## Mo/o-HfO2/Mo stack in short circuit ((001)-oriented Pca2_1 film, (110)-oriented metal), 8 cation planes thick, bcc Mo strained to fit the film, abrupt single-domain model, polarization counted from cubic fluorite, with 1 O added for each outermost cation at its top interface, at the top electrode
PBEsol with a finer k-mesh on r2SCAN+rVV10 geometries results
remark: the same calculation in r2SCAN+rVV10 missed its lab check; includes any change in the interface's bonding
change in electron Schottky barrier height on polarization reversal (P away from minus toward the electrode): 0.35 eV

## the reaction Ru(hfac)2(CO)2* → Ru(hfac)2(CO)* + CO* on Ru(0001) precovered with 3.8 NH per nm², 1.59 nm² cell, hfac: hexafluoroacetylacetonate
rev-vdW-DF2 results
remark: this method missed its lab check on clean surfaces' barriers
ETS − EIS, with the adsorbed reactant as initial state: 0.08 eV
transition-state destabilisation relative to the clean surface, both energies referenced to the gas (positive = less stable): 0.25 eV